Computed values

1. AgCu7 (P-6m2), at 9 GPa: DFT-r2SCAN change in volume -6.007 %